Q: What does r²SCAN+U+rVV10 give for H10MnN4O8S2 (P-1, No. 2)?
A: The CBM effective mass is 0.80 m_e.

Q: What does r²SCAN+rVV10 give for Cl7In3S (P3m1, No. 156)?
A: The CBM effective mass is 0.43 m_e.

Q: What does r²SCAN+U give for LiCoMnO4 (Imma)?
A: The CBM effective mass is 1.70 m_e.

Task: estimate the r²SCAN result for AcLi2OP (Cmcm, No. 63).
Answer: CBM effective mass 0.54 m_e

Task: estimate the r²SCAN+U result for FeO6RaTe (P312, No. 149).
Answer: CBM effective mass 1.80 m_e

Task: estimate the r²SCAN+rVV10 result for F2Ge2O (C2/m, No. 12).
Answer: CBM effective mass 1.40 m_e

Task: estimate the r²SCAN+U+rVV10 result for KNaWBr6 (P-31c).
Answer: CBM effective mass 2.10 m_e

Task: estimate the r²SCAN+rVV10 result for BiBr2O2Y (P4mm, No. 99).
Answer: CBM effective mass 0.31 m_e

Q: What does r²SCAN+rVV10 give for GdLiPo2 (R-3m, No. 166)?
A: The CBM effective mass is 0.46 m_e.

Task: estimate the r²SCAN+U+rVV10 result for Ca2Cl8MnNa (P2/m, No. 10).
Answer: CBM effective mass 26.00 m_e

Q: What does r²SCAN give for H2KO4P (Fdd2, No. 43)?
A: The CBM effective mass is 0.52 m_e.

Task: estimate the r²SCAN+rVV10 result for C19H18N2O (Cc, No. 9).
Answer: CBM effective mass 18.00 m_e

Task: estimate the r²SCAN+U result for Cl6LiPbU (P-31c, No. 163).
Answer: CBM effective mass 1.60 m_e

Task: estimate the r²SCAN+rVV10 result for Rb2Se2SiTe (C2/m, No. 12).
Answer: CBM effective mass 0.88 m_e

Task: estimate the r²SCAN+rVV10 result for C12H16N6O6 (P21/c).
Answer: CBM effective mass 2.90 m_e

Q: What does r²SCAN+rVV10 give for Cl9In5 (R-3c, No. 167)?
A: The CBM effective mass is 0.60 m_e.

Q: What does r²SCAN give for Cu2EuF2S2Sr (P4mm, No. 99)?
A: The CBM effective mass is 0.35 m_e.

Q: What does r²SCAN+U give for BaF8Tl2W (P-1, No. 2)?
A: The CBM effective mass is 19.00 m_e.

Task: estimate the r²SCAN result for BeCdS2 (Pmc21, No. 26).
Answer: CBM effective mass 0.28 m_e

Task: estimate the r²SCAN+U result for F6LiMnNa2 (P21/c, No. 14).
Answer: CBM effective mass 29.00 m_e

Q: What does r²SCAN+rVV10 give for C15H11NO4 (P-1)?
A: The CBM effective mass is 3.80 m_e.

Q: What does r²SCAN give for F8GeZn3 (Cm, No. 8)?
A: The CBM effective mass is 1.10 m_e.

Task: estimate the r²SCAN+rVV10 result for CaCs2PaSe4 (P2/m, No. 10).
Answer: CBM effective mass 1.30 m_e

Q: What does r²SCAN+rVV10 give for F5OSbTl2 (I4mm, No. 107)?
A: The CBM effective mass is 0.69 m_e.

Task: estimate the r²SCAN result for As2CsMgPZn3 (Pmm2, No. 25).
Answer: CBM effective mass 0.27 m_e

Task: estimate the r²SCAN+rVV10 result for C15H14O5S (P-1, No. 2).
Answer: CBM effective mass 43.00 m_e

Q: What does r²SCAN+rVV10 give for C11H13NO (P21)?
A: The CBM effective mass is 2.10 m_e.

Task: estimate the r²SCAN+U result for Cu3FeO6 (Cmmm, No. 65).
Answer: CBM effective mass 1.30 m_e

Task: estimate the r²SCAN result for K3Na2ReO6 (C2/m).
Answer: CBM effective mass 1.70 m_e

Q: What does r²SCAN+rVV10 give for C17H10ClN3O2 (P-1, No. 2)?
A: The CBM effective mass is 5.30 m_e.

Q: What does r²SCAN+U give for CaNiPtO4 (Imma)?
A: The CBM effective mass is 1.40 m_e.

Task: estimate the r²SCAN result for AgF4Sr (I41/a, No. 88).
Answer: CBM effective mass 8.10 m_e